Simulation summary

Dissolved Be in TaC in Fm-3m (rich limits set by the pure elements or spontaneous vacancies, ignoring other compounds) was studied in r²SCAN (remark: this method missed its lab check), where its activation energy for C-vacancy-mediated diffusion at equilibrium under Ta-rich conditions, referenced to the most stable site equals 2.76 eV and its C-rich equilibrium activation enthalpy of diffusion via V_C, with its most stable site as the zero of energy equals 4.14 eV.
Dissolved Fe in HfC in Fm-3m (rich limits set by the pure elements or spontaneous vacancies, ignoring other compounds) was studied in r²SCAN (remark: this method missed its lab check), where its activation energy for C-vacancy-mediated diffusion at equilibrium under Hf-rich conditions, referenced to the most stable site equals 2.79 eV and its C-rich equilibrium activation enthalpy of diffusion via V_C, with its most stable site as the zero of energy equals 7.13 eV.